[PET-OMat-S (machine-learned potential)] ordered AgIn0.5Ga0.5Te2 [Fmm2]: ΔE relative to the I-4 configuration = 11.94 meV atom⁻¹
[RPBE] ZrMoN2 [P-6m2], +3% shear strain between [1-100] and [11-20]: DOS near EF (about ±0.2 eV) = 0.526 states/eV per atom